First-principles data

1. TiVWGe6 (P2), -1.2% uniaxial strain along [010]: DFT (PBE) volume 15.3 Å³/atom
2. TiRu2Ir (P4/mmm): DFT (r2SCAN) calculated band gap 0.00 eV
3. InBAsSb (Pm): DFT (r2SCAN) density 5.832 g/cm³, mean distance to the nearest neighbour 2.359 Å, lattice constant a 5.973 Å, lattice constant b 3.597 Å, lattice constant c 8.567 Å, β of the conventional cell 94.48 °
4. Ga2Al2AsP3 (Fmm2), +2% uniaxial strain along [010]: DFT (PBE) volume 21.7 Å³/atom
5. TaNbC2 (R-3m): AM05 volume 11.0 Å³/atom
6. In2GaAlS6 (P-6m2): PW91 hole mass (harmonic mean over directions) 0.824 m_e
7. LaCrGa (P21/c): DFT (PBE) energy of formation -0.06 eV/atom
8. TiSiC2 (P3m1): DFT (PBEsol) (remark: without LO-TO splitting) top optical phonon 804 cm-1